* aqueous Ti(OH)₃-OTi(OH)₃ + H₃PO₄ reaction (Ti–O cleavage, TiO₂ cluster model), 1 M etchant, no further explicit water, pathway beginning with the metal binding the incoming group: ωB97M-V/SMD//B3LYP-D4 (remark: this method missed its lab check; the metal has fewer neighbors than in many solids, so may react far more easily than its film; the metal may hold too few waters; ωB97M-V's barriers on metals are below measured ones; forms with a further bridge, which can be much lower, were left out) gas-phase electronic energy component of the Gibbs free energy of activation at 25 °C 0.9 kJ/mol, ΔΔG‡_solv (continuum model, 25 °C) 57.7 kJ/mol, ZPE correction to the activation free energy at 25 °C -2.7 kJ/mol, thermal correction to ΔH‡ at 25 °C (ZPE not included) -3.4 kJ/mol, entropic contribution (−TΔS‡) to the Gibbs free energy of activation at 25 °C 6.0 kJ/mol
* cubic Y₂O₃, N atom occupying an O lattice site, μ_tot(q = +2) = 1 μB, μ_tot(q = +1) = 0 μB: DFT (r2SCAN) (remark: one charge is never the lowest (negative U); the spin is unsure; the host also self-traps holes; such energies were too low in their lab check) E_abs for hole photoemission to the valence band from q = +2 (vertical) 2.44 eV